1. pristine TiN(100), MoO2Cl2 adsorbed on a full inhibitor layer of butanethiol (bound by BuSH → C4H9S* + ½ H2; 5.6 per nm²), 1.78 nm² cell, gas at 10 Pa: transition-state theory on optB88-vdW//r2SCAN+rVV10 (remark: not checked against measurements; the reference layer relaxed to a lower form; with estimated vibrations) log10 θ_mol,eq (fractional, non-reactive) at 400 °C -10.0
2. amorphous Ta2O5 with 4.7 OH per nm², carrying the product of O-H* + Ru(acac)2(CO)2 → O-Ru(acac)(CO)2* + Hacac, H2 adsorbed, 1.27 nm² cell, gas at 10 Pa: transition-state theory on r2SCAN+rVV10 (remark: not checked against measurements; one patch of a glass that a learned potential made; the precursor's own reaction is doubtful; the reference surface relaxed to a lower form; the slab has a lower form) log10 θ_mol,eq (fractional, non-reactive) at 250 °C -7.3
3. hydroxylated (0001) face of hexagonal wurtzite ZnO with OH in bridging positions at 5.6 groups per nm², tricarbonyl(2,3-dimethylbutadiene)ruthenium adsorbed, 1.08 nm² cell, gas at 10 Pa: transition-state theory on ωB97M-V//r2SCAN+rVV10 (remark: not checked against measurements; a lower, reacted state exists; the polar slab has an unscreened field) log10 θ_mol,eq (fractional, non-reactive) at 250 °C -6.7
4. a-SiO2 (4.1 OH/nm²), bis(N,N'-diisopropylacetamidinato)cobalt adsorbed, 1.45 nm² cell, gas at 10 Pa: transition-state theory on ωB97M-V//r2SCAN+rVV10 (remark: not checked against measurements; one patch of a glass that a learned potential made; the slab has a lower form) log10 θ_mol,eq (fractional, non-reactive) at 250 °C -2.7
5. amorphous Si3N4 with 4.3 NH2 and 4.3 NH per nm², MoO2Cl2 adsorbed on a full inhibitor layer of octylphosphonic acid (bound by OctPO3H2 + NH2* → PC8H18O3* + NH3; 4.3 per nm²), 1.16 nm² cell, gas at 10 Pa: transition-state theory on rev-vdW-DF2//r2SCAN+rVV10 (remark: not checked against measurements; one patch of a glass that a learned potential made; the slab has a lower form; with estimated vibrations) log10 θ_mol,eq (fractional, non-reactive) at 400 °C -11.2
6. clean W(110) surface, bis(ethylbenzene)molybdenum adsorbed on a full inhibitor layer of aniline (bound by aniline → C6H6N* + ½ H2; 2.7 per nm²), less one molecule per cell,, 1.48 nm² cell, gas at 10 Pa: transition-state theory on rev-vdW-DF2//r2SCAN+rVV10 (remark: not checked against measurements; a structure isn't fully relaxed; crowded by its periodic images; with estimated vibrations) log10 θ_mol,eq (fractional, non-reactive) at 250 °C -6.6
7. hydroxylated m-ZrO2(-111) with 4.5 × 10¹⁴ bridging OH/cm², HfCl4 adsorbed on a full inhibitor layer of acetic acid (bound by AcOH + OH* → C2H3O2* + H2O; 4.5 per nm²), less one molecule per cell,, 1.33 nm² cell, gas at 10 Pa: transition-state theory on r2SCAN+rVV10 (remark: not checked against measurements; with estimated vibrations) log10 θ_mol,eq (fractional, non-reactive) at 250 °C 0.0
8. bare Cu(111), RuO4 adsorbed on a full inhibitor layer of thiophene (bound by thiophene → C4H3S* + ½ H2; 4.7 per nm²), 1.48 nm² cell, gas at 10 Pa: transition-state theory on r2SCAN+rVV10 (remark: not checked against measurements; it binds more strongly between the inhibitors; the adsorbed precursor is ionized, so this holds only at about one per cell; with estimated vibrations) log10 θ_mol,eq (fractional, non-reactive) at 250 °C -2.5